Calculated properties

Within RPBE on r2SCAN geometries, substitutional Ge on the Nb site in amorphous NbN (mean over sites) (remark: not checked against measurements; a learned potential made the glass; some hops differ from the host atom's; some hops don't start from their lowest state; sites were chosen for an easy hop of the host's atom) is found to have a binding energy to a neighbouring Nb vacancy (positive if they attract) of -0.24 eV.